r2SCAN+rVV10 with HSE06 band edges gives the cubic LiBr (100)/cubic GaAs (100) interface, fit 2 a valence offset (film less substrate) of -2.70 eV and a conduction offset (film less substrate) of 2.12 eV.

r2SCAN+rVV10 gives P-3m1 MgCl2(0001) on P42/ncm AuI(001) a work of separation of 0.171 J/m², a shortest distance across of 3.74 Å and an interface dipole of 0.00794 eV.

r2SCAN+rVV10 predicts that cubic NaF (100) with a rhombohedral LiPb (11-20) overlayer, fit 2 (remark: this method failed a lab check: work of separation) has a work of separation of 0.311 J/m².

DFT (r2SCAN) predicts that orthorhombic Ti5Si4 (Pnma) has a volume of 15.1 Å³/atom.

r2SCAN+rVV10 gives the monolayer PtTe2/1T-TaSe2 interface a unrelaxed work of separation of 0.329 J/m², a spacing of 3.34 Å and a work function of the contact of 4.83 eV.

r2SCAN+rVV10 gives NaCl-type KH (100) with a hexagonal NbSe2 (0001) overlayer (remark: this method failed a lab check: work of separation) a work of separation of 0.347 J/m².

r2SCAN+rVV10 with HSE06 band edges predicts that Fm-3m LiF(100) on F-43m Li2AgSb(100) has a valence offset (film less substrate) of -7.16 eV and a conduction offset (film less substrate) of 4.03 eV.

revTPSS predicts that HfWC2 (P63/mmc) has a density of 14.47 g/cm³ and a states at Fermi level of 0.03 per eV per atom.

r2SCAN+rVV10 with HSE06 band edges predicts that cubic YH2 (110) on a cubic ZnS (110) substrate (remark: this method failed a lab check: a barrier's change between two metals on one substrate) has an electron barrier of 1.01 eV and a hole barrier of 2.39 eV.

DFT (r2SCAN) predicts that ZrReSi (P4/nmm) has a formation energy of -0.59 eV/atom.

r2SCAN+rVV10 gives tetragonal DyCu2Si2 (I4/mmm) a work of adhesion to Cu(001) by r2SCAN+rVV10 of 3.13 J/m², an energy of the interface with Cu(001) by r2SCAN+rVV10 of 0.73 J/m² and a wetting ratio with Cu(001) by r2SCAN+rVV10 of 0.76.

r2SCAN+rVV10 predicts that P63/mmc Er(10-10) on P63/mmc BN(0001) has a shortest distance across of 2.50 Å and an interface dipole of 1.14 eV.

DFT (r2SCAN) gives the BeTe (001)–Ni interface an interface energy of 1.34 J/m².

r2SCAN+rVV10 with HSE06 band edges gives bct In (001) on a cubic NaBr (100) substrate (remark: this method failed a lab check: a barrier's change between two metals on one substrate) an electron barrier of 2.20 eV and a hole barrier of 3.14 eV.

r2SCAN+rVV10 predicts that tetragonal CuAlS2 (110) with a hexagonal BN (0001) overlayer, fit 2 has a work of separation of 0.257 J/m², a shortest distance across of 3.21 Å and an interface dipole of -0.166 eV.

r2SCAN with HSE06 band edges gives the ZnTe (001)–Nb interface (remark: this method failed a lab check: a barrier's change between two contacts on one III–V crystal; this method failed a lab check: a barrier's change between two nitrides or other such compounds on Si or Ge) an electron barrier of 1.25 eV and a hole barrier of 0.709 eV.

DFT (r2SCAN) predicts that rhombohedral Hf2AlN (R-3m) has a formation energy of -1.10 eV/atom.

r2SCAN+rVV10 predicts that cubic BeS (110) with a cubic BAs (110) overlayer has a work of separation of 2.10 J/m², a shortest distance across of 1.98 Å and an interface dipole of 0.954 eV.

r2SCAN+rVV10 with HSE06 band edges gives face-centered cubic Au (110) on a rhombohedral BiFeO3 (11-20) substrate (remark: this method failed a lab check: a barrier's change between two metals on one substrate) an electron barrier of 1.34 eV and a hole barrier of 2.04 eV.

a learned potential, on a structure that it relaxed and DFT didn't predicts that cubic MnTi3N4 (Pm-3m) (partner: MgO(001)) has a work of adhesion to MgO(001) by a learned potential, on a structure that it relaxed and DFT didn't of 2.25 J/m² and a wetting ratio with MgO(001) by a learned potential, on a structure that it relaxed and DFT didn't of 0.78.

r2SCAN+rVV10 gives the K2NiF4-structured Sr2TiO4 (001)–Au (001) interface a spacing of 2.53 Å.

HSE06 with spin–orbit coupling gives In0.75Ga0.25As0.8125Sb0.1875/In0.125Al0.875Sb on InAs(001) an electron barrier from the first layer into the second of 1.26 eV, a hole barrier from the first layer into the second of -0.113 eV, a computed first layer's gap of 0.164 eV and a computed second layer's gap of 1.32 eV.

r2SCAN+rVV10 with HSE06 band edges gives the cubic CsPbF3 (110)/cubic SrTiO3 (110) interface a valence offset (film less substrate) of 1.09 eV and a conduction offset (film less substrate) of 0.514 eV.

DFT (r2SCAN) gives tetragonal V2WCo (P4/mmm) a density of 10.73 g/cm³, an energy above competing phases of 78 meV/atom, a cohesive energy of 5.57 eV/atom and a states at Fermi level of 0.88 per eV per atom.

DFT (r2SCAN) predicts that trigonal Ti9C7 (P-31m) has a net magnetic moment of 0.00 μB/atom.

r2SCAN+rVV10 gives cubic Xe (100) with a cubic TaN (100) overlayer (remark: this method failed a lab check: work of separation) a work of separation of 0.289 J/m².

r2SCAN+rVV10 predicts that Fm-3m LiBr(100) on R-3m Bi2Te3(0001) has a work of separation of 0.232 J/m², a shortest distance across of 3.40 Å and an interface dipole of 0.232 eV.

r2SCAN+rVV10 predicts that Fm-3m TiN(100) on Fm-3m TiC(100) has a work of separation of 4.15 J/m², a shortest distance across of 2.09 Å and a contact potential of -1.60 eV.

r2SCAN+rVV10 gives cubic CuI (110) with a hexagonal Co (0001) overlayer a shortest distance across of 2.39 Å and an interface dipole of 0.917 eV.

r2SCAN+rVV10 predicts that monoclinic MgMoO4 (110) with a monoclinic Nb2Se (001) overlayer (remark: this method failed a lab check: work of separation) has a work of separation of 0.692 J/m².

r2SCAN+rVV10 predicts that cubic BaSnO3 (100) with a cubic YP (100) overlayer, fit 2 has a shortest distance across of 2.17 Å and an interface dipole of -0.0810 eV.

r2SCAN+rVV10 predicts that the rock salt-structured ZrC (001)–V (110) interface has a work of separation of 3.77 J/m², a work of adhesion (at most twice the metal's surface energy) of 3.77 J/m², a contact angle of 73.2 degrees and a spacing of 1.37 Å.